Simulation summary

zirconium titanium oxide (Zr3TiO8) [Cmmm, no. 65], (1 0 0) face, 10.1 Å film / DFT-HSE06 / average nearest-neighbor distance: 1.957 Å / slab thickness between the outermost nuclei: 9.335 Å / shortest interatomic contact: 1.821 Å
indium gallium aluminum selenide (InGa2AlSe4) [P3m1, no. 156], Al-site Pb (Pb_Al) (next to 1 In and 3 Se), 1 in 6 / r²SCAN+rVV10 (remark: doubtful) / net μ_spin per cell: 0.125 μ_B / maximum atom-resolved spin moment: 0.017 μ_B
PbCd2SeTe2(0 1 0) surface [Cm, no. 8], 11.3 Å film / r²SCAN+SOC (remark: doubtful: it includes the strain energy of another functional's geometry) / surface formation energy: 0.23 J m-2
FePt4Pd [P4/mmm] / vdW-DF2 / DOS near EF (about ±0.2 eV): 1.236 states/eV per atom / spin polarisation in the vicinity of the Fermi level: 2.20 % / maximum atom-resolved spin moment: 2.969 μ_B
Sc2SbSe [Pnma, no. 62] / DFT-PBEsol (remark: without LO-TO splitting) / highest Γ-point phonon frequency: 296 cm-1
Cd6S2Se3Te [P31m], (10-10) surface, 6.4 Å film / TM / theoretical direct band gap: 1.973 eV
Tb-Ti-Ga compound TbTi2Ga4 [I4/mmm, no. 139], (1 0 1) face, 4.2 Å film / DFT-r2SCAN / electron work function: 4.46 eV
magnesium cadmium sulfide (MgCd3S4) [P-4m2, no. 115], S-site Se (Se_S) (next to 2 Cd and 2 Mg), 1 in 16 / DFT (LDA) (remark: doubtful: it includes the strain energy of another functional's geometry) / ΔE_sub: 0.46 eV
ScRuNiSi2 [I-4m2], (100) surface, 5.8 Å film / HSE12s / theoretical bandgap: 0.00 eV
Ti-Cr-Rh compound Ti2CrRh [P4/mmm, no. 123], (1 1 0) face, 10.6 Å film / r²SCAN+rVV10 / total magnetic moment per atom: 0.45 μ_B/atom
Zn2SnSe4 [P-42m] / HSE06+BSE / median optical transition energy: 4.847 eV
KNaRu2O6 [C2/c], (001) surface, 3.4 Å film / DFT-HSE06 (remark: not the ground state; doubtful: a missing or small moment may come from starting with too little spin, or none) / theoretical bandgap: 0.96 eV